Calculated properties

Fe₂NiB [Pnma] | PBEsol | calculated band gap 0.0 eV
Zr2TiPt4Si4 [Immm] | HISS | density of states within about 0.4 eV of the Fermi level 0.142 states/eV per atom | energy of mixing from Zr3Pt4Si4 and Ti3Pt4Si4 in the Immm structure 34.68 meV/atom
Y₂Zn₅Si [P2₁/m] | N12 | density of states within about 0.4 eV of the Fermi level 0.377 states/eV per atom
Hf₃Cu₄Si₄ [C2/m], As atom occupying a Si lattice site (3-fold site), 1 in 12 | r2SCAN | lattice constant a 7.467 Å | lattice constant b 12.95 Å | lattice constant c 3.887 Å | mean distance from the doped site to its 3 nearest neighbours 2.480 Å | change in volume per atom 0.540 %